We ran DD-r2SCAN on copper replacing silicon in 3C-carborundum (in its lowest form at each charge) (remark: the spin is unsure; not checked against measurements) and found that its relaxation volume in charge state -1 with the Fermi level at the valence band maximum is 3.8 Å3, its charge-state -1 relaxation volume, Fermi level pinned to the conduction band edge is 4.1 Å3, its strain derivative of the defect formation energy, dE_f/dε, for biaxial tension in the (001) plane, q = -1, E_F at the VBM is -75 meV/%, its dE_f/dε for uniaxial stress ∥ [110] (ε > 0 in tension, q = -1, E_F = E_VBM, min. over orientations) is -64 meV/% and its max. dE_f/dε over orientations (uniaxial stress ∥ [110], tensile ε > 0, q = -1, E_F = E_VBM) is -16 meV/%.

We ran RPBE on substitutional scandium in face-centered cubic cobalt metal (remark: this method missed its lab check) and found that its relaxation volume ΔV_rel is 8.4 Å3, its rate of change of formation energy with (111) in-plane biaxial tensile strain is -144 meV/% and its strain derivative of the defect formation energy under uniaxial tension along [100] is -27 meV/%.

We ran RPBE on gallium replacing silicon in C54-titanium disilicide (remark: not checked against measurements) and found that its relaxation volume ΔV_rel is 4.1 Å3, its rate of change of formation energy with (001) in-plane biaxial tensile strain is -49 meV/% and its strain derivative of the defect formation energy under uniaxial tension along [100] is -24 meV/%.

When a hydrogen interstitial defect in zinc-blende aluminium arsenide (F-43m) (in its lowest form at each charge) is calculated with HSE06 (remark: not checked against measurements), the relaxation volume in charge state -1 with the Fermi level at the valence band maximum is 0.2 Å3, the charge-state -1 relaxation volume, Fermi level pinned to the conduction band edge is 3.5 Å3, the lowest (most negative or least positive) strain derivative of the formation energy among defect orientations, (001) biaxial tension, charge state -1, Fermi level at the valence band maximum is -7 meV/%, the largest (most positive) strain derivative of the formation energy among defect orientations, (001) biaxial tension, charge state -1, Fermi level at the valence band maximum is 12 meV/%, the dE_f/dε for uniaxial stress ∥ [110] (ε > 0 in tension, q = -1, E_F = E_VBM, min. over orientations) is -14 meV/% and the max. dE_f/dε over orientations (uniaxial stress ∥ [110], tensile ε > 0, q = -1, E_F = E_VBM) is 25 meV/%.

When a complex of nitrogen replacing oxygen and a missing indium atom in InGaZnO4 (indium gallium zinc oxide) (P2/m) (with its cations ordered, in its lowest form at each charge) is calculated with HSE06 (remark: not checked against measurements), the defect relaxation volume for q = 0 is 9.0 Å3.

We ran r2SCAN on a lithium interstitial defect in wurtzite aluminium nitride (P63mc) (in the lowest form on its migration path) (remark: not checked against measurements) and found that its relaxation volume in charge state +1 with the Fermi level at the valence band maximum is 4.3 Å3 and its charge-state +1 relaxation volume, Fermi level pinned to the conduction band edge is 11.0 Å3.

We ran r2SCAN (VASP) on substitutional Al on the Si site at the (111) extrinsic stacking fault in Si (elemental silicon) (Fd-3m) (charge 0, with its carrier, as in a heavily doped crystal) and found that its V_rel (far from the fault) is 5.3 Å3.

We ran r2SCAN on fluorine replacing oxygen in theta-aluminium oxide (in its lowest form at each charge) (remark: not checked against measurements) and found that its relaxation volume in charge state +1 with the Fermi level at the valence band maximum is 1.3 Å3, its charge-state +1 relaxation volume, Fermi level pinned to the conduction band edge is 8.5 Å3, its strain derivative of the defect formation energy, dE_f/dε, for biaxial tension in the (001) plane, q = +1, E_F at the VBM is -21 meV/% and its dE_f/dε (uniaxial stress ∥ [100], tensile ε > 0, q = +1, E_F = E_VBM) is 12 meV/%.

We ran r2SCAN on interstitial C in Pt2Si (I4/mmm) (remark: a host atom left its site as it relaxed; another form has nearly the same energy) and found that its defect relaxation volume (216-site supercell) is 11.2 Å3, its separation between the defect atom and its nearest Si neighbour is 1.78 Å and its net atomic charge of the C defect atom from Bader analysis is -1.15 e.

When a fluorine interstitial defect in diamond (carbon) (in the lowest form on its migration path) is calculated with PBEsol (remark: depends on the cell's size; a rival form or path lies close; the same calculation in r2SCAN missed its lab check), the relaxation volume in charge state -1 with the Fermi level at the valence band maximum is 12.7 Å3 and the charge-state -1 relaxation volume, Fermi level pinned to the conduction band edge is 11.9 Å3.

We ran HSE06 on a fluorine interstitial defect in zinc-blende SiGe (an ordered alloy, in the lowest form on its migration path) (remark: not checked against measurements) and found that its relaxation volume in charge state -1 with the Fermi level at the valence band maximum is 6.1 Å3 and its charge-state -1 relaxation volume, Fermi level pinned to the conduction band edge is 8.9 Å3.

We ran RPBE on substitutional copper in bcc tantalum metal (remark: the same calculation in PBEsol missed its lab check) and found that its relaxation volume ΔV_rel is -5.1 Å3, its rate of change of formation energy with (110) in-plane biaxial tensile strain is 59 meV/% and its strain derivative of the defect formation energy under uniaxial tension along [100] is 15 meV/%.